Calculated properties

We ran PBEsol on Ga$_3$AlO$_6$ [#8] (uniaxial strain ∥ [001]: +1%) and found that its total energy per atom referenced to zero strain is 0.704 meV per atom and its uniaxial stress σ (positive in tension) is 2.296 GPa.